Computed values

According to DFT-PBEsol, tetragonal Ce2GaSb4As [I4mm] ((001)-plane biaxial strain: -3.6%, cell clamped out of plane) has an energy relative to the unstrained cell of 40.00 meV/atom and a mean in-plane stress, positive in tension of -8.083 GPa.
At the SevenNet-0+D3(BJ) (machine-learned potential) level, kyanite (Al2SiO5) (ε = +3% along [001], all other strain components zero) shows an energy relative to the unstrained cell of 8.059 meV/atom and a uniaxial stress, positive in tension of 9.105 GPa.
At the PET-OMat-S (machine-learned potential) level, Y6AlC2Pb [P4/mmm] (-1% biaxial strain in the (001) plane) shows an energy relative to the unstrained cell of 2.927 meV/atom and a mean in-plane stress, positive in tension of -2.040 GPa.
At the CHGNet 0.3.0 (machine-learned potential) level, orthorhombic Ag3LiS2 [Ibam] (ε_[100] = +0.75%, uniaxial) (remark: doubtful: it relaxed to a cell whose proportions differ from the given one's by over 8%) shows an energy relative to the unstrained cell of 0.013 meV/atom and a uniaxial stress, positive in tension of 0.025 GPa.